First-principles data

Crystal	Space group	Functional	Formation energy per atom [eV per atom]
Zr2ZnGa2	Fdd2, #43	r²SCAN	-0.6